Computed values

Task: estimate the rev-vdW-DF2 result for a bilayer of PtSSe (S-Pt-Se from the bottom) in AbC AbC stacking (sites lettered from the bottom, anions in capitals) (remark: not checked against measurements).
Answer: calculated E_gap 0.5 eV